With HSE06, we obtain for ScSbTe$_{3}$ in R3m a theoretical lowest direct bandgap of 1.01 eV and a theoretical energy gap including spin-orbit interaction of 0.41 eV.